When V8Cr2Mn [C2/m] is calculated with r2SCAN, the nearest neighbours (V–Cr) is 2.45 Å and the nearest neighbours (V–Mn) is 2.48 Å.
When Fe2Rh3Cu [P-3m1, #164] is calculated with r2SCAN, the nearest neighbours (Fe–Rh) is 2.51 Å and the nearest neighbours (Rh–Cu) is 2.57 Å.
When Y4PdSe2S [P2/m, #10] is calculated with r2SCAN, the nearest neighbours (Y–Pd) is 2.78 Å, the nearest neighbours (Y–S) is 2.80 Å and the nearest neighbours (Y–Se) is 2.92 Å.
When Ag7Nb(SO4)6 [R-3] is calculated with r2SCAN, the nearest neighbours (S–O) is 1.46 Å, the nearest neighbours (Nb–O) is 1.96 Å and the nearest neighbours (Ag–O) is 2.42 Å.
When Fe2PaO4 [C2/m, #12] is calculated with r²SCAN+U, the nearest neighbours (Fe–O) is 1.91 Å and the nearest neighbours (Pa–O) is 2.14 Å.
We ran r²SCAN+rVV10 on Hf2TiSe6 [C2/m] and found that its nearest neighbours (Ti–Se) is 2.57 Å and its nearest neighbours (Hf–Se) is 2.64 Å.
We ran r²SCAN+U on Fe2ScO2(BO3) [Pbam, #55] and found that its nearest neighbours (B–O) is 1.38 Å, its nearest neighbours (Fe–O) is 1.97 Å and its nearest neighbours (Sc–O) is 2.08 Å.
When Ba8Au2P [C2/m, #12] is calculated with r2SCAN, the nearest neighbours (Ba–P) is 3.11 Å and the nearest neighbours (Ba–Au) is 3.24 Å.